Simulation summary

crystal, space group, system, theory, remark, defect formation energy [eV]
YSc4AlN6, "C2/m, No. 12", "neutral Al on the Sc site (site 2 of 2), 36 atoms per supercell, pure elements as reference", BEEF-vdW, doubtful: it includes the strain energy of another functional's geometry, 1.81
Ti5Ir6Zn, "C2/m, No. 12", "neutral Zn on the Ir site (next to 4 Ir, 6 Ti and 2 Zn), 24 atoms per supercell, pure elements as reference", rev-vdW-DF2, doubtful: it includes the strain energy of another functional's geometry, 1.30
Ca4RhPd3, P4/mmm, "neutral Rh-on-Pd antisite (site 2 of 3), 32-atom cell, from the pure elements", PBEsol, -, 0.81
In2Al5P4Sb3, Cm, "neutral P vacancy (site 2 of 4), 70-atom cell, from the pure elements", HSE06, doubtful: it includes the strain energy of another functional's geometry, 3.89
Ag2CuAl4, Imm2, "neutral Al vacancy (next to 5 Ag, 3 Al and 4 Cu), 35-atom cell, from the pure elements", r2SCAN, -, 0.77
Ba3SrMg8, "R3m, No. 160", "neutral Mg self-interstitial, 48 atoms per supercell, pure elements as reference", MS-PBEl, doubtful: it includes the strain energy of another functional's geometry, 1.77
Ga5AlAs3Sb3, Pm, "neutral Ga vacancy (site 2 of 5), 24-atom cell, from the pure elements", PBEsol, doubtful, 2.07
Nb5Fe4Si4, "I4/m, No. 87", "neutral Si vacancy, 26 atoms per supercell, pure elements as reference", MACE-MPA-0 (machine-learned potential), -, 3.50
Cu2In3, P-3m1, "neutral Cu vacancy, 30-atom cell, In-rich", r2SCAN+SOC, doubtful: it includes the strain energy of another functional's geometry, -0.25
WPdNi6, "P4/mmm, No. 123", "neutral Pd vacancy, 32 atoms per supercell, pure elements as reference", PBEsol, -, 1.75
W2Mo2Ir3Pt, "Pmm2, No. 25", "neutral Pt on the Mo site, 32 atoms per supercell, pure elements as reference", r2SCAN, -, 0.42
TiFePt2, P4/mmm, "neutral Fe-on-Ti antisite, 32-atom cell, from the pure elements", PBEsol, doubtful, 2.06